{"compound": "hcp In", "system": "substitutional Nb, substitution level 1/36", "method": "DFT-PBE", "DOS within ~0.4 eV of EF [states/eV per atom]": 0.565}
{"compound": "CsCl-type ScMg", "method": "DFT (LDA)", "DOS within ~0.4 eV of EF [states/eV per atom]": 1.117}
{"compound": "Sn2Pt2FeMo", "space_group": "R3m, no. 160", "system": "Au atom occupying a Pt lattice site (next to 3 Fe, 1 Mo and 4 Sn), substitution level 1/8", "method": "DFT-PBE", "remark": "doubtful", "DOS within ~0.4 eV of EF [states/eV per atom]": 0.925, "near-EF spin polarization [%]": -22.18}
{"compound": "Ir4SiGe3", "space_group": "R3, no. 146", "system": "neutral Ge antisite on the Si site, cell size N_atoms = 32", "method": "DFT-r2SCAN", "DOS within ~0.4 eV of EF [states/eV per atom]": 0.181}
{"compound": "C3GeSi6", "space_group": "Cm, no. 8", "method": "DFT-PBEsol", "remark": "doubtful", "DOS within ~0.4 eV of EF [states/eV per atom]": 0.180}
{"compound": "AuInSb2", "space_group": "R3m, no. 160", "system": "Sn atom occupying an In lattice site, substitution level 1/7", "method": "DFT-PBE", "DOS within ~0.4 eV of EF [states/eV per atom]": 0.599}
{"compound": "SnGeSe4", "space_group": "P2/m, no. 10", "system": "+1.5% biaxial strain in the (100) plane (hexagonal {0001})", "method": "rev-vdW-DF2", "DOS within ~0.4 eV of EF [states/eV per atom]": 0.277}
{"compound": "Nb4TaN5", "space_group": "Amm2, no. 38", "system": "C atom occupying a N lattice site (site 3 of 5), 10% C doping", "method": "DFT-r2SCAN", "DOS within ~0.4 eV of EF [states/eV per atom]": 0.260}
{"compound": "Au2LiNaGe2", "space_group": "Imm2, no. 44", "method": "DFT-PBEsol", "DOS within ~0.4 eV of EF [states/eV per atom]": 0.267}
{"compound": "ZnGe2SiTe2", "space_group": "R3m, no. 160", "method": "PBE+D3(BJ)", "DOS within ~0.4 eV of EF [states/eV per atom]": 0.236}
{"compound": "NbHf2TiO8", "space_group": "C2/m, no. 12", "method": "DFT-r2SCAN", "DOS within ~0.4 eV of EF [states/eV per atom]": 0.335}
{"compound": "PdTa2S4Se2", "system": "As substituting for Se (10-fold site) in a sheet, 25% As", "method": "DFT-PBE", "DOS within ~0.4 eV of EF [states/eV per atom]": 0.239}